Computed values

Calculations on neutral Ir on the Ni site in hexagonal LaIr3Ni2 (P6/mmm, #191) (36 atoms/cell) with BEEF-vdW yield a N(E) within ~0.4 eV of EF of 0.945 states/eV per atom.